## orthorhombic Cu$_{5}$Si$_{3}$ (space group Pbam)
a learned potential results
energy of the lowest competing structure found in a search relative to this crystal (both relaxed with a machine-learning potential, not DFT): -14 meV/atom

## orthorhombic GeOF$_{2}$ (space group Pna2$_{1}$)
a learned potential results
energy of the lowest competing structure found in a search relative to this crystal (both relaxed with a machine-learning potential, not DFT): -6 meV/atom